First-principles data

revPBE run on monoclinic ordered GaP0.4As0.6 (#8), (010) surface plane, 5.9 Å thick (remark: doubtful: it includes the strain energy of another functional's geometry) finished: surface energy σ = 0.58 J/m²
GGA-PBE run on trigonal Al3 As1 P2 (#156), (11-20) surface plane, 7.8 Å thick (remark: doubtful: it includes the strain energy of another functional's geometry) finished: surface energy σ = 0.80 J/m²
GGA-PBE run on α-cristobalite-like CO2 (#92), (001) surface plane, 4.2 Å thick finished: surface energy σ = -0.84 J/m²
r²SCAN run on stishovite (SiO2), (110) surface plane, 8.9 Å thick finished: surface energy σ = 1.51 J/m²; vs experiment: SiO2 (phase not stated): mean surface energy = 0.3 J/m²
WC run on rock-salt LuS, (110) surface plane, 11.3 Å thick finished: surface energy σ = 1.27 J/m²
GGA-PBEsol run on orthorhombic ordered Si1.5Ge0.5C (#44), (100) surface plane, 9.6 Å thick finished: surface energy σ = 1.51 J/m²
GGA-PBEsol run on hcp Cd, (10-10) surface plane, 12.7 Å thick finished: surface energy σ = 0.52 J/m²; vs experiment: Cd (phase not stated): mean surface energy = 0.675 J/m² (563 to 573 K)
GGA-PBE run on tetragonal In1 N2 Y1 (#141), (001) surface plane, 4.7 Å thick finished: surface energy σ = 0.89 J/m²
LDA run on BiSbSTe2 (Pm), (010) surface, 10.5 Å film finished: surface energy σ = 0.48 J/m²
PET-OMAD-S+D3(BJ) (machine-learned potential) run on hexagonal Na1 Nb1 Se2 (#194), (11-20) surface plane, 3.5 Å thick finished: surface energy σ = 1.31 J/m²
GGA-PBE run on β-TaNO (#14), (001) surface plane, 10.1 Å thick (remark: doubtful: it includes the strain energy of another functional's geometry) finished: surface energy σ = 1.49 J/m²
MACE-MPA-0 (machine-learned potential) run on tetragonal Hf1 Si1 Te1 (#129), (100) surface plane, 7.3 Å thick finished: surface energy σ = 1.36 J/m²